Calculated properties

Crystal & Symmetry & Case & Functional & Remark & Result \\
\hline
O_i near the a-HfO2/a-InGaZnO4 interface & - & 0.8 Å into the amorphous InGaZnO4 from interface 2, bonded to 1 Hf + 1 In + 1 O at charge +1, bonded to 1 Ga + 2 Hf at charge -2 & HISS & one site in one model; includes a wider rearrangement of the stack; the defect moves or rebonds away from this site; not converged with the cell's size; its depth differs with its charge; the same calculation in HSE06 missed its lab check & effective electron correlation energy, U_eff, of the defect in charge state -1 -1.89 eV \\
baddeleyite-type hafnium oxide & - & O–Ti defect pair (O_i–Ti_Hf), charge +1, spin 1/2, about C1 symmetry, nucleus: O with 1 O at 1.36 Å, 1 Ti at 2.10 Å and 2 Hf at 2.35 to 2.37 Å, 1.36 Å from the atom with the most spin & r2SCAN on HSE06 geometries & - & CQ(¹⁷O) -14.9 MHz; spin-up minus spin-down electron count in the atom's Voronoi cell 0.196 electrons \\
the reaction SiClF* → SiF* + Cl* on Mo/Si-terminated tetragonal MoSi2(110) & - & - & r2SCAN+rVV10//rev-vdW-DF2 & not checked against measurements & energy change of the surface reaction, each species adsorbed on its own -0.13 eV \\
layered hexagonal (held flat) ZnO with Ca on 8.33% of the cation sites & - & clamped to the wurtzite phase's (0001) plane at +1% biaxial strain, one quasi-random Zn44Ca4O48 cell & DFT (LDA) & not checked against measurements & a-axis length 3.263 Å; c-axis lattice constant 4.742 Å \\
Rh(hfac)(CO)2 adsorbed on Rh(111) precovered with 7.6 O per nm² & - & 1.57 nm² cell, hfac: hexafluoroacetylacetonate & rev-vdW-DF2 & the layer rearranges into a higher form than its reference, and a lower one may exist; the layer has a lower arrangement that the search missed; the search may have missed a lower arrangement of the layer & longest C-F bond length in the adsorbate 1.36 Å \\
one adsorbed Zn atom on an W(211) substrate & - & - & transition-state theory on RPBE with PBEsol's prefactor & the same calculation in r2SCAN+rVV10 missed its lab check on barriers & jump rate per path along the easiest diffusion direction at 25 °C 5.8e+07 s⁻¹; jump rate per path along the easiest diffusion direction at 100 °C 4.8e+08 s⁻¹; jump rate per path along the easiest diffusion direction at 250 °C 5.4e+09 s⁻¹; jump rate per path along the easiest diffusion direction at 400 °C 2.1e+10 s⁻¹ \\
α-cristobalite SiO2(101) with 4.9 single silanols per nm² & - & band of the Si-O stretch of OH bonded to Si (one mode per cell) at the reacting site after the step O-SiMe3* + InMe3 → O-InMe2* + SiMe4 (earlier: SiMe3(NMe2) binds at O-H and loses NMe2 as HNMe2), 1.6 nm² cell & DFT-PBEsol & not checked against measurements; another conformer than in r2SCAN+rVV10; the product may have lower forms; rough, from few k-points & infrared band strength per cell, summed over the two in-plane axes 280 km/mol \\
titanium aluminum carbide (Ti2AlC) & #194 & Cd replacing Al (CdAl) & RPBE on r2SCAN geometries & not checked against measurements & heat of solution of cadmium (references: bulk Cd and bulk Al) 0.93 eV \\
gaseous TiMeF2 & - & name: difluoro(methyl)titanium & binary-encounter-Bethe (BEB) theory on G0W0 levels//ωB97X-D3(BJ) & not checked against measurements & kiz (Maxwellian, Te = 2 eV) 1.6e-16 m³/s; kiz (Maxwellian, Te = 3 eV) 1.3e-15 m³/s; kiz (Maxwellian, Te = 5 eV) 9.5e-15 m³/s; kiz (Maxwellian, Te = 10 eV) 5.4e-14 m³/s \\
In-Ga-O in the amorphous phase (In:Ga at. ratio 1:5) & - & O atom (bonded to 3 Ga at 1.85 to 1.92 Å), defect-free, melt-quenched sample 7 & LAK on r2SCAN geometries & such values missed their lab check; a learned potential made the glass & ¹⁷O QCC (C_Q) 6.46 MHz \\
C-segregated Ru(0001)/wz-AlN(000-1) coincidence interface, N-terminated & - & 1 solute per 0.76 nm², 4:3 surface unit cell match, twist angle 30°, AlN strain 0.5% and 0.5% & RPBE & the same calculation in r2SCAN missed its lab check; an idealized interface, with no sites tried inside the AlN; includes a transfer of charge that parted faces wouldn't have & change in ideal work of separation per segregant atom, Rice-Wang thermodynamic model, segregant on the AlN fracture surface (negative if embrittling) -2.25 eV \\
gaseous NFBr & - & name: bromofluoronitrogen & binary-encounter-Bethe (BEB) theory on G0W0 levels//ωB97X-D3(BJ) & not checked against measurements & electron energy at the ionization cross section maximum 83 eV \\
TiN(100) clean surface & - & reaction MgCp2 → Mg(C5H5)* + C5H5* (dissociative adsorption), A = 1.16 nm² per surface cell & RPBE//r2SCAN+rVV10 & not checked against measurements; a structure isn't fully relaxed & product energy referenced to the separated reactants 1.11 eV \\
YSi & Cmcm & interstitial O next to a vacancy of Y, in a hole beside the vacant site & RPBE + defect scattering theory & not checked against measurements; probably only metastable against splitting into two defects & Δρ0,avg/c in the dilute limit 76.1 μΩ cm per at.% \\
In-Zn-O in the amorphous phase (In:Zn at. ratio 1:1) & - & In atom (bonded to 5 O and 1 H; to 5 O without the defect; 2.02 Å from the defect) at interstitial H (charge -1; as H on metal; nearest metals Zn at 1.6 Å, In at 2.0 Å, Zn at 2.4 Å, Zn at 2.7 Å and Zn at 3.1 Å) & DFT (r2SCAN) & not checked against measurements; a learned potential made the glass; usually not the lowest form at this charge; includes a lasting rearrangement of the glass; without the cell's charged background, about 0.2 eV higher per unit of positive charge; with the core hole its sign may differ & initial-state In 1s core-level shift (CLS) from the mean In binding energy in the defect-free film -0.20 eV; initial-state indium 1s core-electron binding energy minus that of the same atom without the defect -0.15 eV \\
am-Ga2O3 & - & O atom (bonded to 3 Ga; 3.10 Å from the defect) at an O vacancy holding one H (charge -1; as H on metal; the missing O was bonded to 3 Ga; nearest metals Ga at 1.7 Å, Ga at 1.7 Å, Ga at 2.0 Å, Ga at 3.3 Å and Ga at 3.3 Å) & HSE06 on r2SCAN geometries & such values missed their lab check; a learned potential made the glass; metals trap two of the electrons & ¹⁷O QCC (C_Q) 5.08 MHz \\
HZO (HfZrO4) & #7 & Cr replacing Hf (CrHf), ferroelectric orthorhombic phase with alternating (001) planes of Hf and Zr, q = -1, S = 3/2, near-C1 symmetry & PBEsol on HSE06 geometries & - & net spin magnetization summed over all Cr sites 2.81 electrons; net spin magnetization summed over all Hf sites 0.02 electrons; net spin magnetization summed over all O sites 0.13 electrons; net spin magnetization summed over all Zr sites 0.04 electrons \\
amorphous In-Ga-Zn-O (In:Ga:Zn = 1:3:6) & - & O atom (bonded to 4 Zn; 2.58 Å from the defect) at an O vacancy holding one H (charge -1; as H on metal; the missing O was bonded to 1 Ga and 3 Zn; nearest metals Zn at 1.5 Å, Ga at 1.7 Å, Zn at 2.0 Å, Zn at 2.3 Å and Ga at 3.4 Å) & LAK on r2SCAN geometries & such values missed their lab check; a learned potential made the glass; metals trap two of the electrons, and in HSE06 such forms are almost never as stable as charge +1; the sign means little, as η is near 1 & ¹⁷O QCC (C_Q) -2.51 MHz \\
gas-phase protolysis Cu(hfac)(cod) + HCl → Cu(cod)Cl + Hhfac & - & Hhfac: hexafluoroacetylacetone (enol), cod: 1,5-cyclooctadiene, hfac: hexafluoroacetylacetonate & r2SCAN-D4 on a saddle from the learned potential OrbMol-v2 & not checked against measurements; DFT didn't confirm this saddle & singlet TS electronic energy with respect to the isolated reactants 7.1 kJ/mol \\
aluminum (Al) & #225 & Zn randomly substituted for Al, N_defects/N_sites = 12.0/100, static ions, directional average & LDA + Kubo-Greenwood on PBEsol geometries & - & electrical resistivity in the T → 0 limit 1.9 μΩ cm; concentration-normalised residual resistivity of the defects 0.16 μΩ cm per % of sites \\
In-Zn-O in the amorphous phase (In:Zn at. ratio 1:5) & - & Zn atom (bonded to 5 O at 1.95 to 2.21 Å), defect-free, melt-quenched sample 6 & r2SCAN with semicore states & such values missed their lab check; a learned potential made the glass; the sign means little, as η is near 1 & electric quadrupole interaction constant C_Q(⁶⁷Zn) -9.2 MHz \\
rutile-structured SnO2(110) after surface fluorination to 9.3 F/nm² & - & reaction Sn* + 4 F* + 2 N2H4(g) → Sn vacancy + SnF4(N2H4)2(g) at a top Sn atom (originally bonded to 5 O and 1 F), surface area of 1.29 nm² per cell & RPBE//r2SCAN+rVV10 & not checked against measurements; sensitive to the slab's thickness & ΔE_rxn per atom removed (overall reaction) 0.95 eV \\
zinc-blende BP & F-43m & Ir on B's site & DD-RSH-CAM & - & maximum stable charge state, q_max 2 e \\
wurtzite GaN & P63mc & B on Ga's site next to Sc on Ga's site, charge +1, spin 1/2, about Cs symmetry, nucleus: Ga with 4 N at 1.92 to 1.96 Å, 1.96 Å from the atom with the most spin & PBEsol on HSE06 geometries & - & CQ(⁶⁹Ga) 11.0 MHz; spin-up minus spin-down electron count in the atom's Voronoi cell 0.000 electrons \\